DFT results

Q: What does r²SCAN+U give for KMn2O4 [P-1]?
A: The mean Bader basin volume (K) is 18.6 Å³, the mean Bader basin volume (Mn) is 7.5 Å³ and the mean Bader basin volume (O) is 13.9 Å³.